A Ru atom (bonded to 4 O, and to Ru of the surface) of intact adsorbed RuO4 on bare Ru(0001) (coverage 0.99 per nm²) was studied in r²SCAN ΔSCF on r²SCAN+rVV10 geometries (remark: not checked against measurements; partly dissociated, with a bond stretched by over 18%; at best metastable, as a reacted form is lower; less sure for a transition metal in a compound), where its core-level Ru 3d5/2 binding-energy shift (relative to Ru bonded to 4 O in gaseous RuO4, after adding the adsorbate-free surface's work function) equals -9.24 eV, its initial-state part of the Ru 3d5/2 shift (relative to Ru bonded to 4 O in gaseous RuO4, after adding the adsorbate-free surface's work function) equals -4.76 eV and its final-state (screening) part of the Ru 3d5/2 shift (relative to Ru bonded to 4 O in gaseous RuO4, after adding the adsorbate-free surface's work function) equals -4.48 eV.